Formula, Space group, System, Theory, Remark, Result
PdPtFeV, #119, -, DFT-r2SCAN, doubtful, density of states within about 0.2 eV of the Fermi energy 0.678 states/eV per atom; Fermi velocity averaged over the Fermi surface 2.858 10⁵ m/s; spin polarization P close to the Fermi level -61.97 %; highest spin moment of any atom 3.120 μ_B
TaNbVN3, P-6, -, DFT-PBEsol, -, enthalpy of formation -1.24 eV atom⁻¹
SnSb2S2Te2, R3m, -, DFT (LDA), without LO-TO splitting, maximum zone-center phonon frequency (no LO-TO splitting) 235 cm⁻¹
ordered Hg0.5Zn0.5S0.5Se0.5, #160, (0001)-plane biaxial strain: -1.5%, DFT (LDA), -, strain energy per atom 3.445 meV atom⁻¹; mean in-plane normal stress in the tension-positive convention -1.599 GPa
ordered Mn2FeGe0.5Si0.5, #115, at p = 8 GPa, DFT-r2SCAN, doubtful; without LO-TO splitting, maximum zone-center phonon frequency (no LO-TO splitting) 362 cm⁻¹
Mg8Sr3Er, P-4m2, -, PET-OMat-S (machine-learned potential), -, enthalpy of formation -0.06 eV atom⁻¹
Ga4CdP4Se, #160, "ε_[0001] = +0.5%, uniaxial", DFT-PBEsol, without LO-TO splitting, maximum zone-center phonon frequency (no LO-TO splitting) 365 cm⁻¹
IrPTe, P213, -, r2SCAN0, -, V/N 18.1 Å3/atom